First-principles data

With r2SCAN on HSE06 geometries, we obtain for a P–Hf defect pair (P<sub>Ge</sub>–Hf<sub>Ge</sub>) in alpha-quartz GeO<sub>2</sub> (charge 0, spin 1/2, about C1 symmetry, nucleus: Ge with 3 O at 1.77 to 1.79 Å, with the most spin) (remark: this charge is never the stable one) a ⁷³Ge quadrupolar coupling constant of 6.71 MHz and a spin-up minus spin-down electron count in the atom's Voronoi cell of 0.507 electrons.